{"compound": "gas-phase dissociative electron attachment e⁻ + AlH2(NEtMe2) → AlH(NEtMe2) + H⁻", "method": "CCSD(T)//ωB97X-D3(BJ)", "remark": "not checked against measurements", "thermochemical reaction threshold ΔE(0 K) [eV]": 1.77}
{"compound": "the gas-phase ion-pair formation e⁻ + SiMe(OMe) → Si(OMe)⁺ + CH3⁻ + e⁻", "method": "ωB97M-V//ωB97X-D3(BJ)", "remark": "not checked against measurements", "thermochemical reaction threshold ΔE(0 K) [eV]": 9.20}
{"compound": "gas-phase ion-pair formation e⁻ + Te(tBu)2 → Te(tBu)⁻ + tBu⁺ + e⁻", "method": "CCSD(T)//ωB97X-D3(BJ)", "remark": "not checked against measurements", "thermochemical reaction threshold ΔE(0 K) [eV]": 6.96}
{"compound": "gas-phase ion-pair formation e⁻ + MoCl2(NCMe) → MoCl(NCMe)⁺ + Cl⁻ + e⁻", "system": "NCMe: acetonitrile", "method": "CCSD(T)//ωB97X-D3(BJ)", "remark": "not checked against measurements; some of this molecule's thresholds have a large triples correction", "thermochemical reaction threshold ΔE(0 K) [eV]": 7.55}